| crystal | symmetry | measured | method | result |
|---|---|---|---|---|
| CsZn2CrBr8 | R-3, no. 148 | - | r2SCAN+U+rVV10 | volume magnetization μ_0M 0.10 T |
| Ni | R-3m | Ni (Fm-3m): saturation magnetisation 0.64 T | r2SCAN meta-GGA | volume magnetization μ_0M 0.81 T; spin polarization at the Fermi level -67 % |
| Zr6CoRh | I4/mmm | - | r2SCAN meta-GGA | volume magnetization μ_0M 0.098 T; spin polarization at the Fermi level -17 % |
| C17H14ClCuN5O2 | P-1, no. 2 | - | r2SCAN+rVV10 | volume magnetization μ_0M 0.029 T |